Simulation summary

r2SCAN+rVV10 run on tetragonal ZnPbO2 (space group P4mm, tetragonal) finished: mean atomic volume = 17.2 Å3/atom
MACE-MPA-0 (machine-learned potential) run on tetragonal Nb3Si2 (space group P4/mbm, tetragonal), (100) in-plane biaxial strain of +1.6% finished: E_strain = 9.003 meV per atom, ⟨σ_∥⟩ (tension positive) = 5.574 GPa